Formula; System; Method; net unpaired spin on all hafnium atoms combined [electrons]; net unpaired spin on all oxygen atoms combined [electrons]; net unpaired spin on all sulfur atoms combined [electrons]; net unpaired spin on all tungsten atoms combined [electrons]
baddeleyite-type HfO₂; complex formed by a tungsten-for-hafnium substitution and a sulfur-for-oxygen substitution (WHf–SO), charge state 0, S = 1, O site with 3 Hf neighbors at 2.08 Å on average, approximate C1 symmetry; PBEsol on HSE06 geometries; 0.14; 0.46; 0.08; 1.33